Computed values

Task: estimate the r²SCAN result for an O atom (bonded to 1 In, 1 Ga and 1 Zn; 3.79 Å from the defect) at interstitial H (charge +1; as a hydroxyl; nearest metals Ga at 2.3 Å, Ga at 2.7 Å, Zn at 2.7 Å, In at 2.8 Å and Zn at 3.0 Å) in InGaZnO4 quenched into the amorphous state at 270 K ps⁻¹ (remark: such values missed their lab check; a learned potential made the glass).
Answer: ¹⁷O C_Q 3.91 MHz and asymmetry parameter η of the electric field gradient tensor 0.69